{"formula": "(HF)3(NO2F)", "sg": "P1", "xc": "rev-vdW-DF2", "net spin moment [μB/atom]": 0.00}